| Formula | Symmetry | Case | Theory | Remark | Theoretical smallest direct gap [eV] |
|---|---|---|---|---|---|
| Zn4NaAs3 | R-3m | - | DFT-HSE06 | doubtful | 0.712 |
| ordered Hg0.5Cd0.5Se | Cm | at the lattice parameters of HgCdS2 | r2SCAN0 | - | 1.837 |